{"formula": "W₂Ni₃Ir₄", "sg": "#12", "xc": "DFT-r2SCAN", "W 5d PDOS at E_F (states/eV/W atom)": 0.56, "Ni 3d PDOS at E_F (states/eV/Ni atom)": 1.11, "Ir 5d PDOS at E_F (states/eV/Ir atom)": 0.78}
{"formula": "La₄BiSb₂Te", "sg": "#10", "xc": "r2SCAN+rVV10", "La 5d PDOS at E_F (states/eV/La atom)": 0.43, "La 4f PDOS at E_F (states/eV/La atom)": 0.067, "Bi 6s PDOS at E_F (states/eV/Bi atom)": 0.001, "Bi 6p PDOS at E_F (states/eV/Bi atom)": 0.079, "Sb 5s PDOS at E_F (states/eV/Sb atom)": 0.001, "Sb 5p PDOS at E_F (states/eV/Sb atom)": 0.063}
{"formula": "ZrSi2-type hafnium digermanide", "xc": "DFT-r2SCAN", "Hf 5d PDOS at E_F (states/eV/Hf atom)": 0.35, "Ge 4s PDOS at E_F (states/eV/Ge atom)": 0.054, "Ge 4p PDOS at E_F (states/eV/Ge atom)": 0.14}
{"formula": "La₃GdO", "sg": "#221", "xc": "r2SCAN+rVV10", "La 5d PDOS at E_F (states/eV/La atom)": 0.81, "La 4f PDOS at E_F (states/eV/La atom)": 0.093, "Gd 5d PDOS at E_F (states/eV/Gd atom)": 0.77, "Gd 4f PDOS at E_F (states/eV/Gd atom)": 0.023, "O 2p PDOS at E_F (states/eV/O atom)": 0.029}
{"formula": "La₃Pd₂Ga₃", "sg": "#189", "xc": "DFT-r2SCAN", "La 5d PDOS at E_F (states/eV/La atom)": 0.82, "La 4f PDOS at E_F (states/eV/La atom)": 0.13, "Pd 4d PDOS at E_F (states/eV/Pd atom)": 0.18, "Ga 4s PDOS at E_F (states/eV/Ga atom)": 0.047, "Ga 4p PDOS at E_F (states/eV/Ga atom)": 0.68}
{"formula": "TiRuAs", "sg": "P-62m", "xc": "DFT-r2SCAN", "Ti 3d PDOS at E_F (states/eV/Ti atom)": 1.61, "Ru 4d PDOS at E_F (states/eV/Ru atom)": 0.91, "As 4s PDOS at E_F (states/eV/As atom)": 0.023, "As 4p PDOS at E_F (states/eV/As atom)": 0.18}
{"formula": "Y₂ThSi₄", "sg": "#71", "xc": "DFT-r2SCAN", "Y 4d PDOS at E_F (states/eV/Y atom)": 0.47, "Th 6d PDOS at E_F (states/eV/Th atom)": 0.35, "Th 5f PDOS at E_F (states/eV/Th atom)": 0.33, "Si 3p PDOS at E_F (states/eV/Si atom)": 0.15}
{"formula": "UCoSn", "sg": "P-62m", "xc": "DFT-r2SCAN", "U 6d PDOS at E_F (states/eV/U atom)": 0.24, "U 5f PDOS at E_F (states/eV/U atom)": 0.79, "Co 3d PDOS at E_F (states/eV/Co atom)": 0.30, "Sn 5s PDOS at E_F (states/eV/Sn atom)": 0.010, "Sn 5p PDOS at E_F (states/eV/Sn atom)": 0.092}
{"formula": "Ti₂NbP", "sg": "#62", "xc": "DFT-r2SCAN", "Ti 3d PDOS at E_F (states/eV/Ti atom)": 0.72, "Nb 4d PDOS at E_F (states/eV/Nb atom)": 0.64, "P 3p PDOS at E_F (states/eV/P atom)": 0.053}
{"formula": "U₃NbSb₅", "sg": "#193", "xc": "r2SCAN+rVV10", "U 6d PDOS at E_F (states/eV/U atom)": 0.25, "U 5f PDOS at E_F (states/eV/U atom)": 0.81, "Nb 4d PDOS at E_F (states/eV/Nb atom)": 1.06, "Sb 5s PDOS at E_F (states/eV/Sb atom)": 0.013, "Sb 5p PDOS at E_F (states/eV/Sb atom)": 0.19}
{"formula": "Ti₅Ta₂Nb₅", "sg": "#12", "xc": "DFT-r2SCAN", "Ti 3d PDOS at E_F (states/eV/Ti atom)": 1.29, "Ta 5d PDOS at E_F (states/eV/Ta atom)": 0.97, "Nb 4d PDOS at E_F (states/eV/Nb atom)": 1.03}
{"formula": "HfZr₄TiSi₄", "sg": "#83", "xc": "DFT-r2SCAN", "Hf 5d PDOS at E_F (states/eV/Hf atom)": 1.00, "Zr 4d PDOS at E_F (states/eV/Zr atom)": 0.68, "Ti 3d PDOS at E_F (states/eV/Ti atom)": 0.96, "Si 3p PDOS at E_F (states/eV/Si atom)": 0.097}
{"formula": "Ce₂RhIr", "sg": "#11", "xc": "DFT-r2SCAN", "Ce 5d PDOS at E_F (states/eV/Ce atom)": 0.55, "Ce 4f PDOS at E_F (states/eV/Ce atom)": 1.55, "Rh 4d PDOS at E_F (states/eV/Rh atom)": 0.10, "Ir 5d PDOS at E_F (states/eV/Ir atom)": 0.097}
{"formula": "Ba₂InSn₃", "sg": "#69", "xc": "DFT-r2SCAN", "Ba 5d PDOS at E_F (states/eV/Ba atom)": 0.58, "In 5s PDOS at E_F (states/eV/In atom)": 0.14, "In 5p PDOS at E_F (states/eV/In atom)": 0.44, "Sn 5s PDOS at E_F (states/eV/Sn atom)": 0.13, "Sn 5p PDOS at E_F (states/eV/Sn atom)": 0.41}
{"formula": "La2PtSn3", "sg": "Pmm2", "xc": "DFT-r2SCAN", "La 5d PDOS at E_F (states/eV/La atom)": 0.71, "La 4f PDOS at E_F (states/eV/La atom)": 0.077, "Pt 5d PDOS at E_F (states/eV/Pt atom)": 0.15, "Sn 5s PDOS at E_F (states/eV/Sn atom)": 0.043, "Sn 5p PDOS at E_F (states/eV/Sn atom)": 0.19}
{"formula": "TmRh₂Ge₂", "sg": "#139", "xc": "DFT-r2SCAN", "Tm 5d PDOS at E_F (states/eV/Tm atom)": 0.66, "Rh 4d PDOS at E_F (states/eV/Rh atom)": 0.49, "Ge 4s PDOS at E_F (states/eV/Ge atom)": 0.023, "Ge 4p PDOS at E_F (states/eV/Ge atom)": 0.25}